Calculated properties

Formula; Space group; Case; Functional; Remark; Result
AlGeS3; R-3, #148; -; r²SCAN+rVV10; -; "shear modulus 27 GPa; E-modulus 66 GPa"
Ge4SiSb3; R3m, #160; -; optB86b-vdW; -; volume 27.4 Å³ per atom
Co2MnN3; Imm2, #44; (010) slab; r2SCAN; -; WF 5.12 eV
Pt4ZnSn7; P-43m; interstitial H; BEEF-vdW; in a cell of 12 atoms; "binding energy for single-H insertion -0.69 eV; volume occupied by a single inserted H atom 9.1 Å³"
CdZnSiO4; Pnma, #62; -; HSE06; -; theoretical VBM–CBM gap 4.03 eV
ScNb2AlB4; P63/mmc; (0001) surface; r2SCAN; -; surface energy 2.53 J/m^2
CaCoSc2SbI4; R3m; -; r²SCAN+rVV10; -; ΔHf -1.30 eV per atom
Ni4B3; C2/c, #15; -; r2SCAN; -; "shear modulus 101 GPa; E-modulus 265 GPa"